crystal, symmetry, functional, result
MgNi2WO6, R3, r2SCAN+U shifted to the HSE06 gap, RI at 589 nm (polarization ⊥ c) 2.25; refractive index at 589 nm for light polarized along c 2.24
Br5Rb2Ti, Pmmm, r2SCAN+U+rVV10 shifted to the HSE06 gap, RI at 589 nm (along a) 1.83; refractive index at 589 nm for light polarized along b 1.88; refractive index at 589 nm for light polarized along c 1.86
RaNH, I4mm, r2SCAN shifted to the HSE06 gap, RI at 589 nm (polarization ⊥ c) 2.30; refractive index at 589 nm for light polarized along c 2.13
HgC2NH8Br3, P21/m, r2SCAN+rVV10 shifted to the HSE06 gap, "refractive index at 589 nm for light polarized along b 1.81; refractive index (589 nm, nearly ⊥ bc plane) 1.87; n at 589 nm along the indicatrix axis 6° from the crystallographic c axis 1.96"
Cl4GaIMn, C2/m, r2SCAN+U+rVV10 shifted to the HSE06 gap, "refractive index at 589 nm for light polarized along b 1.77; refractive index (589 nm, nearly ⊥ bc plane) 1.86; n at 589 nm along the indicatrix axis 8° from the crystallographic c axis 1.91"
Ce2Hf2O5S2, I4/mmm, r2SCAN shifted to the HSE06 gap, RI at 589 nm (polarization ⊥ c) 2.20; refractive index at 589 nm for light polarized along c 2.11
RaTa2O6, Pbam, r2SCAN shifted to the HSE06 gap, RI at 589 nm (along a) 2.09; refractive index at 589 nm for light polarized along b 2.07; refractive index at 589 nm for light polarized along c 2.20
S3SnSr, Cmcm, r2SCAN shifted to the HSE06 gap, RI at 589 nm (along a) 2.91; refractive index at 589 nm for light polarized along b 2.95; refractive index at 589 nm for light polarized along c 2.91
CeO2TeY, I4mm, r2SCAN shifted to the HSE06 gap, RI at 589 nm (polarization ⊥ c) 2.49; refractive index at 589 nm for light polarized along c 2.34
Pu2Rb2Se6Ti, C2/m, r2SCAN+rVV10 shifted to the HSE06 gap, n(589 nm) at 21° from the b axis 2.28; RI at 589 nm (vibration direction 21° from a) 2.48; refractive index approximately perpendicular to (001) at a wavelength of 589 nm 2.41
RaS2Sr, R-3m, r2SCAN+rVV10 shifted to the HSE06 gap, RI at 589 nm (polarization ⊥ c) 2.17; refractive index at 589 nm for light polarized along c 2.18
As2CsO8Sb, P-3, r2SCAN shifted to the HSE06 gap, RI at 589 nm (polarization ⊥ c) 1.70; refractive index at 589 nm for light polarized along c 1.75
Br3ClSr2, C2/m, r2SCAN+rVV10 shifted to the HSE06 gap, n at 589 nm along the indicatrix axis 20° from the crystallographic c axis 1.75; refractive index at 589 nm for light polarized along b 1.77; RI at 589 nm (vibration direction 43° from a) 1.77
Rb3InNp2S6, C2/m, r2SCAN+rVV10 shifted to the HSE06 gap, refractive index at 589 nm for light polarized along b 1.22; RI at 589 nm (along a) 1.24; index of refraction at 589 nm for light polarized perpendicular to the ab-plane 2.24
Rb3PrNd2S6, C2/m, r2SCAN+rVV10 shifted to the HSE06 gap, index of refraction at 589 nm for light polarized perpendicular to the ab-plane 2.18; RI at 589 nm (along a) 2.31; refractive index at 589 nm for light polarized along b 2.31
HgI4K2Pb, C2/m, r2SCAN shifted to the HSE06 gap + SOC, RI at 589 nm (vibration direction 15° from a) 2.34; refractive index at 589 nm for light polarized along b 2.41; n at 589 nm along the indicatrix axis 34° from the crystallographic c axis 2.46
K2S6TeY2, C2/m, r2SCAN+rVV10 shifted to the HSE06 gap, index of refraction at 589 nm for light polarized perpendicular to the ab-plane 2.50; RI at 589 nm (along a) 2.85; refractive index at 589 nm for light polarized along b 2.87
LiInThCl6, P-31c, r2SCAN+rVV10 shifted to the HSE06 gap, RI at 589 nm (polarization ⊥ c) 1.84; refractive index at 589 nm for light polarized along c 1.85
AsO4Ta, C2/m, r2SCAN+rVV10 shifted to the HSE06 gap, refractive index approximately perpendicular to (001) at a wavelength of 589 nm 1.99; refractive index at 589 nm for light polarized along b 2.05; RI at 589 nm (vibration direction 3° from a) 2.20
O5Pd2Pr2, P42/m, r2SCAN shifted to the HSE06 gap, RI at 589 nm (polarization ⊥ c) 2.45; refractive index at 589 nm for light polarized along c 2.74
CoMnAlO4, P4122, r2SCAN+U shifted to the HSE06 gap, RI at 589 nm (polarization ⊥ c) 2.25; refractive index at 589 nm for light polarized along c 1.98
GdO(OH), P21/m, r2SCAN shifted to the HSE06 gap, index of refraction at 589 nm for light polarized perpendicular to the ab-plane 1.87; refractive index at 589 nm for light polarized along b 1.92; RI at 589 nm (along a) 1.93
AsCl2Hg2, C2/m, r2SCAN+rVV10 shifted to the HSE06 gap, "refractive index (589 nm, nearly ⊥ bc plane) 2.55; refractive index at 589 nm for light polarized along b 2.80; n at 589 nm along the indicatrix axis 10° from the crystallographic c axis 2.82"
InLa5S8, I-4, r2SCAN shifted to the HSE06 gap, RI at 589 nm (polarization ⊥ c) 3.47; refractive index at 589 nm for light polarized along c 3.20